Computed values

DFT-LDA predicts that Al4PSb2As (Pmm2) (at 2 GPa) has a volume of 23.9 Å³ per atom. GGA-PBEsol predicts that ZrV3N4 (Cmmm) (remark: not the ground state) has a net magnetic moment of 0.13 μB per atom. r2SCAN+D3(BJ) predicts that Sb4S3Te3 (C2/m) (-2% biaxial strain in the (001) plane) has an energy relative to the unstrained cell of 4.731 meV/atom and a mean in-plane stress, positive in tension of -1.339 GPa. r²SCAN predicts that HfTi5Si6 (Pmmm) (at 5 GPa) has a lattice constant a of 3.653 Å, a lattice constant b of 4.147 Å, a lattice constant c of 11.39 Å, a density of 5.642 g/cm³, a mean distance to the nearest neighbour of 2.618 Å and a shortest distance from Ti to its first shell of neighbours of 2.594 Å. r²SCAN gives SrLa (Cmmm) (on the lattice of SrEu) (remark: doubtful) a density of states within about 0.4 eV of the Fermi level of 1.770 states/eV per atom. GGA-PBE predicts that zinc germanium dinitride (ZnGeN2) (P3m1) has a formation energy of 0.03 eV per atom. GGA-PBE gives HfNbTi2O8 (C222) (remark: doubtful: the average over energy may be far from the value at the Fermi level itself, and can even change the other way) a density of states within about 0.4 eV of the Fermi level of 0.347 states/eV per atom and a spin polarisation near the Fermi level of 49.49 %. AM05 gives PbCdS2 (Cm) (remark: doubtful: it includes the strain energy of another functional's geometry) a formation energy of -0.41 eV per atom.